Computed values

Ca4AlSi3 (Imm2) by DFT (r2SCAN) -> average vacancy-set energy 1.56 eV
Hf2ZrAl (I4/mmm) by DFT (r2SCAN) -> average vacancy-set energy 2.28 eV
tetrataenite (FeNi) by DFT (r2SCAN) -> average vacancy-set energy 1.89 eV
Ti₂FeAl₃ (P6₃/mmc) by DFT (r2SCAN) -> average vacancy-set energy 2.03 eV
MoRe3Al2 (P4mm) by DFT (r2SCAN) -> average vacancy-set energy 2.44 eV
ScGe₂ (Fddd) by DFT (r2SCAN) -> average vacancy-set energy 1.07 eV
Mn₂Al₃Si (C2) by DFT (r2SCAN) -> average vacancy-set energy 1.37 eV
Al₄Si (I4/m) by DFT (r2SCAN) -> average vacancy-set energy 0.52 eV
YThCu₆Be₄ (P6/mmm) by DFT (r2SCAN) -> average vacancy-set energy 1.15 eV
Sc₅Pd₄Pt₅ZnSn₄ (I4̄) by DFT (r2SCAN) -> average vacancy-set energy 0.82 eV
ScZrFe3Al (P63mc) by DFT (r2SCAN) -> average vacancy-set energy 2.74 eV
Ho₂ScRu₂Si₃ (Cmcm) by DFT (PBEsol) -> average vacancy-set energy 2.62 eV